Computed values

Task: estimate the DFT (r2SCAN) result for Ca2ZnRhO6 (P21/c, no. 14).
Answer: absolute value of the nuclear quadrupole coupling constant of zinc 4.86 MHz, highest ν_NQR(Zn) 1.43 MHz, Rh-site Vzz 0.36 ×10²¹ V/m² and EFG asymmetry parameter η at the Rh site 0.97

Q: What does DFT (r2SCAN) give for HfZrCuZn (P4mm)?
A: The minimum Hf–Cu interatomic distance is 2.74 Å, the minimum Hf–Zn interatomic distance is 2.84 Å and the minimum Zr–Zn interatomic distance is 2.89 Å.

Q: What does DFT (r2SCAN) give for Ca2Al5 (C2/m, no. 12)?
A: The DOS at the Fermi level is 0.30 per eV per atom.

Q: What does r2SCAN+rVV10 give for Rb3TlCl6 (P21/c, no. 14)?
A: The elastic constant C11 is 33.7 GPa, the elastic constant C12 is 16.1 GPa, the elastic constant C13 is 12.9 GPa, the elastic constant C22 is 28.2 GPa, the elastic constant C23 is 12.2 GPa and the elastic constant C33 is 29.2 GPa.

Task: estimate the r2SCAN shifted to the HSE06 gap result for K3NaCe2O6 (C2/m, no. 12).
Answer: n(589 nm, E ⊥ ab) 1.82, b-axis refractive index at 589 nm 1.93 and refractive index at 589 nm for light polarized along a 1.93

Task: estimate the DFT (r2SCAN) result for NbCo3In2 (P4/mmm, no. 123).
Answer: Drude plasma frequency 3.05 eV, root-mean-square Fermi velocity 3.45 ×10⁵ m/s, product of electrical resistivity ρ and carrier mean free path λ 19.8 ×10⁻¹⁶ Ω m², minimum plasma frequency 1.64 eV, highest plasma frequency ωp in any direction 3.55 eV and figure of merit ρλ along the optimal transport axis 14.5 ×10⁻¹⁶ Ω m²

Q: What does DFT (r2SCAN) give for Sc4TaN5 (Immm, no. 71)?
A: The Ta-site Vzz is 10.4 ×10²¹ V/m², the EFG asymmetry parameter η at the Ta site is 0.48, the absolute value of the nuclear quadrupole coupling constant of tantalum is 794 MHz and the highest ν_NQR(Ta) is 166 MHz.

Q: What does DFT (r2SCAN) give for Ir3Ga2Al (P4/mmm, no. 123) (remark: metallic, and in good metals electrons carry most of the heat)?
A: The κe (Wiedemann–Franz, 300 K) is 64 W m-1 K-1, the B/G is 2.98, the vl is 4.90 km/s, the shear wave velocity is 2.36 km/s, the mean acoustic wave velocity is 2.65 km/s, the Debye temperature (ΘD) is 330 K and the amorphous limit of the lattice thermal conductivity is 0.93 W m-1 K-1.

Task: estimate the DFT (r2SCAN) result for TaV5S2 (Immm).
Answer: elastic constant C11 287 GPa, elastic constant C12 117 GPa, elastic constant C13 71.0 GPa, elastic constant C22 348 GPa, elastic constant C23 129 GPa and elastic constant C33 252 GPa

Task: estimate the r2SCAN+rVV10 result for Na8SiSb4 (Fd-3m, no. 227).
Answer: mean atomic volume 29 A^3/atom

Task: estimate the DFT (r2SCAN) result for hexagonal Ti5Si3 (remark: metallic, and in good metals electrons carry most of the heat).
Answer: κe (Wiedemann–Franz, 300 K) 16 W m-1 K-1, B/G 1.44, vl 8.06 km/s, shear wave velocity 4.84 km/s, mean acoustic wave velocity 5.35 km/s, Debye temperature (ΘD) 642 K and amorphous limit of the lattice thermal conductivity 1.6 W m-1 K-1
In the lab, it shows a Debye temperature of 506 K.

Task: estimate the DFT (r2SCAN) result for ZrCoIrZn (F-43m, no. 216).
Answer: partial DOS of Zr 4d states at EF per eV and Zr atom 0.35, partial DOS of Co 3d states at EF per eV and Co atom 0.38, partial DOS of Ir 5d states at EF per eV and Ir atom 0.22 and partial DOS of Zn 3d states at EF per eV and Zn atom 0.010

Q: What does r2SCAN+U give for Li3MnV(PO4)2F2 (P-1, no. 2)?
A: The 3d-projected electron count per Mn site in the occupied bands is 5.2, the mean energy of the filled manganese 3d states measured from the valence band edge is -2.12 eV, the 3d-projected electron count per V site in the occupied bands is 3.0, the mean energy of the filled vanadium 3d states measured from the valence band edge is -2.48 eV, the 3p-projected electron count per P site in the occupied bands is 1.0 and the mean energy of the filled phosphorus 3p states measured from the valence band edge is -6.54 eV.

Task: estimate the DFT (r2SCAN) result for LaCrAl5 (P4/mmm).
Answer: La-site Vzz -4.79 ×10²¹ V/m², EFG asymmetry parameter η at the La site 0.00, absolute value of the nuclear quadrupole coupling constant of lanthanum 23.9 MHz, highest ν_NQR(La) 5.12 MHz, Cr-site Vzz -0.86 ×10²¹ V/m² and EFG asymmetry parameter η at the Cr site 0.00

Task: estimate the DFT (r2SCAN) result for Ca6Au5Zn (Immm, no. 71).
Answer: C_abs/V of a small sphere in water (400–700 nm) 42 μm²/μm³ and C_abs/V of a small sphere in water (700–1350 nm) 3.8 μm²/μm³

Task: estimate the r2SCAN+rVV10 result for Fr4TeSe (P4/mmm).
Answer: calculated minimum direct band gap 1.55 eV, calculated fundamental gap including spin–orbit effects 1.50 eV and calculated minimum direct band gap with spin-orbit coupling 1.51 eV